Computed values

Crystal; Space group; System; Method; Remark; net spin moment [Bohr magnetons per atom]
Ce2HfN2S2; I4/mmm; -; r2SCAN meta-GGA; -; 0.29
Co3CuO; Pm-3m; -; DFT (PBEsol); -; 0.77
MnNiGa; P63/mmc; -; r2SCAN meta-GGA; -; 1.33
Mn6CN2; P-31m; under an applied pressure of 5 GPa; HSE06 hybrid DFT; -; 2.28
Rh3Co5; I-4m2; using the Rh3Ir5 cell parameters; r2SCAN meta-GGA; -; 1.66
Mn2Fe5Al; I4/mmm; -; LDA (VWN); -; 1.14
Mo2Ag2CoAl3; P4mm; -; DFT (PBEsol); -; 0.25
Ti2Hf2O7; C2/m; -; LAK; -; 0.18
Fe3Al2Ge; P-3m1; using the Fe3Al2Si cell parameters; DFT-LDA; -; 0.08
ErLi2Au3; P4/mmm; -; r2SCAN meta-GGA; not the ground state; 0.43
NiAgPt; Imma; under an applied pressure of 4.5 GPa; DFT-LDA; -; 0.17
FeInPb; Ima2; -; DFT (PBEsol); -; 0.68